Computed values

compound  symmetry  method  result
orthorhombic MgIrIn2  Cmcm  DFT-r2SCAN  V_zz(Ir) 7.53 ×10²¹ V/m²; asymmetry parameter of the electric field gradient at Ir 0.81
tetragonal CeInOSe2  P4/nmm  DFT-r2SCAN  V_zz(In) -12.3 ×10²¹ V/m²; asymmetry parameter of the electric field gradient at In 0.01; abs(C_Q) for In 229 MHz; highest-frequency In NQR line 38.2 MHz; V_zz(O) 0.52 ×10²¹ V/m²; asymmetry parameter of the electric field gradient at O 0.17